Calculated properties

| crystal | space group | case | method | result |
|---|---|---|---|---|
| ZnBa2 | I4/mmm | - | isotropic Eliashberg theory in r²SCAN | isotropic Eliashberg T_c 0.5 K |
| Pd6Cd2H | Fm-3m | - | isotropic Eliashberg theory in r²SCAN | isotropic Eliashberg T_c 0.0 K |
| PdNiSi2 | P21/m | - | isotropic Eliashberg theory in r²SCAN | isotropic Eliashberg T_c 0.0 K |
| GaCuSr2 | R3m | - | isotropic Eliashberg theory in r²SCAN | isotropic Eliashberg T_c 0.0 K |
| Pr4Ge2I3 | P-3m1 | - | isotropic Eliashberg theory in r²SCAN | isotropic Eliashberg T_c 0.0 K |
| Ta2Ti2C3 | C2/m | spin-orbit: if heavy | Eliashberg theory (on r²SCAN's linear response, with PBEsol's spin-orbit correction) | isotropic Eliashberg T_c 0.0 K; anisotropic Migdal–Eliashberg critical temperature T_c (r²SCAN, SOC-corrected where applicable) 0.0 K; electron-phonon coupling constant λ 0.22; logarithmic average phonon frequency ω_log in r2SCAN, including any spin-orbit correction 28.9 meV; linear specific heat coefficient γ_el (r2SCAN, incl. any SOC correction) 4.40 mJ/(mol K²); product λ⟨ω²⟩ of EPC constant and mean square phonon frequency in r2SCAN, with any SOC correction 458 meV² |
| Al2CuTc | Fm-3m | - | isotropic Eliashberg theory in r²SCAN | isotropic Eliashberg T_c 0.2 K |
| Zr2GeN | P63/mmc | - | isotropic Eliashberg theory in r²SCAN | isotropic Eliashberg T_c 3.6 K |
| Hf4Sc3N8 | C2/m | - | isotropic Eliashberg theory in r²SCAN | isotropic Eliashberg T_c 0.0 K |
| BiSnPt2 | P-6m2 | - | isotropic Eliashberg theory in r²SCAN | isotropic Eliashberg T_c 0.3 K |
| Hf3Sn | P63/mmc | spin-orbit: if heavy | Eliashberg theory (on r²SCAN's linear response, with PBEsol's spin-orbit correction) | isotropic Eliashberg T_c 2.4 K; anisotropic Migdal–Eliashberg critical temperature T_c (r²SCAN, SOC-corrected where applicable) 2.6 K; electron-phonon coupling constant λ 0.68; logarithmic average phonon frequency ω_log in r2SCAN, including any spin-orbit correction 9.2 meV; linear specific heat coefficient γ_el (r2SCAN, incl. any SOC correction) 11.47 mJ/(mol K²); clean-limit London penetration depth (r2SCAN, with any spin-orbit correction) 83 nm |
| Zn3Ag2La | P6/mmm | - | isotropic Eliashberg theory in r²SCAN | isotropic Eliashberg T_c 1.5 K |
| Al3Zn3Ti2 | Pmmm | - | isotropic Eliashberg theory in PBEsol | isotropic Eliashberg T_c 0.0 K |
| InY3N | Pm-3m | - | isotropic Eliashberg theory in r²SCAN | isotropic Eliashberg T_c 0.0 K |
| α-niobium hemicarbide | Pnma | - | isotropic Eliashberg theory in r²SCAN | isotropic Eliashberg T_c 0.0 K |
| CdPd3H | Pm-3m | - | isotropic Eliashberg theory in r²SCAN | isotropic Eliashberg T_c 1.8 K |